Calculated properties

[r2SCAN+rVV10] (100)-oriented LiF surface, ligand transfer F* + Zn(C2H5)2 → C2H5* + ZnF(C2H5), which hands C2H5 to a top Li atom (originally bonded to 5 F), 1.18 nm² cell: change in zero-point energy on adsorption, before reaction = 0 eV, difference in zero-point vibrational energy between the separated products and the separated reactants = -0.04 eV